Crystal	Space group	Theory	Result
intermetallic MnIr$_3$	I4/mmm	r²SCAN	Mn 3d PDOS at E$_F$ (states/eV/Mn atom) 0.57; Ir 5d PDOS at E$_F$ (states/eV/Ir atom) 0.88
La$_2$ZrIrP$_2$O$_2$	P$\bar{4}$m2	r²SCAN	La 5d PDOS at E$_F$ (states/eV/La atom) 0.026; La 4f PDOS at E$_F$ (states/eV/La atom) 0.013; Zr 4d PDOS at E$_F$ (states/eV/Zr atom) 0.26; Ir 5d PDOS at E$_F$ (states/eV/Ir atom) 0.67; P 3p PDOS at E$_F$ (states/eV/P atom) 0.16; O 2p PDOS at E$_F$ (states/eV/O atom) 0.011
intermetallic MnCu$_4$Sn	F$\bar{4}$3m	r²SCAN	Mn 3d PDOS at E$_F$ (states/eV/Mn atom) 0.12; Cu 3d PDOS at E$_F$ (states/eV/Cu atom) 0.046; Sn 5s PDOS at E$_F$ (states/eV/Sn atom) 0.012; Sn 5p PDOS at E$_F$ (states/eV/Sn atom) 0.23
intermetallic AgIn$_2$Al	R3m	r²SCAN	Ag 4d PDOS at E$_F$ (states/eV/Ag atom) 0.050; In 5s PDOS at E$_F$ (states/eV/In atom) 0.11; In 5p PDOS at E$_F$ (states/eV/In atom) 0.26; Al 3p PDOS at E$_F$ (states/eV/Al atom) 0.25